| Compound | Symmetry | Method | Result |
|---|---|---|---|
| rubidium trimolybdate (Rb2Mo3O10) | C2/c, #15 | r2SCAN | electron Frohlich coupling 15.7; hole Frohlich coupling 12.0; mean longitudinal polar phonon 37 meV |
| BaZn2V2O8 | P-3, #147 | r2SCAN | electron Frohlich coupling 9.13; hole Frohlich coupling 8.63; mean longitudinal polar phonon 42 meV |
| silver(I) phosphate (Ag3PO4) | C2/c, #15 | r2SCAN | electron Frohlich coupling 2.23; electron polaron binding 72 meV; electron polaron mass 0.91 m_e; hole Frohlich coupling 3.64; hole polaron binding 121 meV; hole polaron mass 3.7 m_e |
| BABF (BaAl(BO3)F2) | P6_3/m, #176 | r2SCAN | electron Frohlich coupling 3.19; electron polaron binding 164 meV; electron polaron mass 0.90 m_e; hole Frohlich coupling 12.9; mean longitudinal polar phonon 49 meV |
| SiP2Se6 | R3 | r2SCAN+rVV10 and r2SCAN | electron Frohlich coupling 0.329; electron polaron binding 10 meV; electron polaron mass 0.26 m_e; mean longitudinal polar phonon 31 meV |
| Lu(OH)2Cl | Pnma, #62 | r2SCAN+rVV10 and r2SCAN | electron Frohlich coupling 3.29; electron polaron binding 161 meV; electron polaron mass 2.0 m_e; hole Frohlich coupling 4.60; hole polaron binding 232 meV; mean longitudinal polar phonon 47 meV |
| rhombohedral aluminium carbide | R-3m, #166 | r2SCAN | electron Frohlich coupling 0.615; electron polaron binding 54 meV; electron polaron mass 0.40 m_e; hole Frohlich coupling 1.25; hole polaron binding 110 meV; hole polaron mass 2.5 m_e |
| Sr2MgP2 | Ibam | r2SCAN+rVV10 and r2SCAN | electron Frohlich coupling 1.09; electron polaron binding 37 meV; electron polaron mass 0.50 m_e; hole Frohlich coupling 1.28; hole polaron binding 43 meV; hole polaron mass 0.68 m_e |
| Cu4TiSe4 | I-42m, #121 | r2SCAN | electron Frohlich coupling 0.195; electron polaron binding 5.6 meV; electron polaron mass 1.0 m_e; mean longitudinal polar phonon 29 meV |
| RbNdW2O8 | C2/c, #15 | r2SCAN | electron Frohlich coupling 5.09; electron polaron binding 332 meV; mean longitudinal polar phonon 60 meV |
| RbNdS2 | R-3m, #166 | r2SCAN+rVV10 and r2SCAN | electron Frohlich coupling 2.09; electron polaron binding 73 meV; electron polaron mass 0.86 m_e; hole Frohlich coupling 2.54; hole polaron binding 88 meV; hole polaron mass 1.5 m_e |
| MgAl2Se4 | R-3m, #166 | r2SCAN+rVV10 and r2SCAN | electron Frohlich coupling 0.571; electron polaron binding 23 meV; electron polaron mass 0.23 m_e; mean longitudinal polar phonon 40 meV |
| 1T-SnSeS | - | r2SCAN+rVV10 and r2SCAN | electron Frohlich coupling 0.737; electron polaron binding 23 meV; electron polaron mass 0.43 m_e; mean longitudinal polar phonon 30 meV |
| RbNaS | P4/nmm, #129 | r2SCAN+rVV10 and r2SCAN | electron Frohlich coupling 2.06; electron polaron binding 58 meV; electron polaron mass 0.44 m_e; hole Frohlich coupling 5.20; hole polaron binding 154 meV; mean longitudinal polar phonon 27 meV |
| AgPtPS2 | Cmc2_1, #36 | r2SCAN | electron Frohlich coupling 0.164; electron polaron binding 4.2 meV; electron polaron mass 0.28 m_e; hole Frohlich coupling 0.233; hole polaron binding 6.1 meV; hole polaron mass 0.54 m_e |
| cubic spinel zinc germanate | - | r2SCAN | electron Frohlich coupling 1.15; electron polaron binding 81 meV; electron polaron mass 0.32 m_e; hole Frohlich coupling 2.95; hole polaron binding 214 meV; hole polaron mass 3.5 m_e |